Calculated properties

Formula, System, Functional, Remark, Energy barrier for hopping into an adjacent W vacancy [eV], "Difference in vacancy-mediated diffusion activation energy from W self-diffusion, taken as barrier difference less vacancy binding energy [eV]"
Pd_W in a-Ru46W28N26, avg. over sites, PBEsol on r2SCAN geometries, not checked against measurements; a learned potential made the glass; some hops end in hardly any well; only 2 sites gave a value; sites were chosen for an easy hop of the host's atom, 0.99, -0.20
Ti_W in a-W64B20N16, avg. over sites, PBEsol on r2SCAN geometries, not checked against measurements; a learned potential made the glass; some hops end in hardly any well; sites were chosen for an easy hop of the host's atom, 0.39, -0.68